At the HSE06+D3(BJ) level, LiZnCl3 (space group Cmc21) (remark: doubtful: it includes the strain energy of another functional's geometry) shows an E_f of -1.61 eV per atom.
At the r²SCAN level, In2MgSe2Te2 (space group C2, No. 5) shows an E_f of -0.77 eV per atom.
According to HSE, ordered In0.2Al0.8P0.8Sb0.2 (space group R3m, No. 160) has an E_f of -0.52 eV per atom.
At the GGA-PBEsol level, Pt3Au8 (space group C2/m) shows an E_f of 0.03 eV per atom.